DFT results

DFT-r2SCAN run on SrCa3Sn2O8 in Pm finished: density = 5.047 g/cm³, mean distance to the nearest neighbour = 2.163 Å, lattice constant a = 5.829 Å, lattice constant b = 3.289 Å, lattice constant c = 9.837 Å, β of the conventional cell = 90.19 °
DFT-PBEsol run on BeZn3S2Se2 in Pm finished: bulk modulus = 73 GPa
PET-OMAD-S (machine-learned potential) run on rock-salt lithium hydride finished: bulk modulus = 37 GPa [measured: bulk modulus 33.1 GPa (0 K, adiabatic, 7Li isotope)]
HISS run on YLuV2O8 in I-4m2 finished: mean electron mass = 1.07 electron masses
DFT (LDA) run on Hf3N in P6322 finished: energy of formation = -1.2 eV per atom
DFT-PBEsol run on Sr2Ga3Al4Si in P-4m2 finished: energy of formation = -0.3 eV per atom
DFT-r2SCAN run on TiCoMo in Imma (remark: without LO-TO splitting) finished: top optical phonon = 343 cm⁻¹
optB88-vdW run on BaPd2Ga in R-3m finished: volume = 24 Å³ per atom